Simulation summary

[r²SCAN on HSE06 geometries] wurtzite aluminum nitride, pair made of germanium incorporated on the aluminum sublattice and scandium incorporated on the aluminum sublattice, charge 0, spin 1/2, about C1 symmetry, nucleus: N with 2 Al at 1.84 to 1.86 Å, 1 Ge at 1.89 Å and 1 Sc at 2.08 Å, 1.89 Å from the atom with the most spin (remark: this charge is never the stable one; the sign means little, as η is near 1): quadrupole coupling eQVzz/h of ¹⁴N = 1.90 MHz